DFT results

Sc6PtSeS [P-6]
functional: PBEsol
longitudinal acoustic velocity (polycrystalline average): 5.039 km/s
polycrystalline shear wave velocity: 2.658 km/s
Debye temperature (elastic): 331.9 K

HfTi2CrC4 [C2/m]
functional: PBEsol
longitudinal acoustic velocity (polycrystalline average): 7.950 km/s
polycrystalline shear wave velocity: 4.773 km/s
Debye temperature (elastic): 727.7 K

SnGeSi4C4 [Cm]
functional: PET-MAD-S 1.6 (machine-learned potential)
longitudinal acoustic velocity (polycrystalline average): 8.502 km/s
polycrystalline shear wave velocity: 5.178 km/s
Debye temperature (elastic): 723.3 K

Ir4InSe8 [F-43m]
functional: PET-MAD-S 1.6 (machine-learned potential)
longitudinal acoustic velocity (polycrystalline average): 3.329 km/s
polycrystalline shear wave velocity: 1.772 km/s
Debye temperature (elastic): 206.2 K